Simulation summary

compound  system  theory  remark  d_O–O [angstrom]  highest harmonic vibrational frequency of the defect atoms (host fixed) [cm-1]  mean QTAIM charge of those O atoms [e]
amorphous InGaZnO4 containing an O_i defect  charge 0, as a peroxide ion, with O bonded to Ga at 1.88 Å, Zn at 1.98 Å, and O bonded to Zn at 2.02 Å, In at 2.45 Å  r²SCAN  a learned potential made the glass  1.486  856  -0.71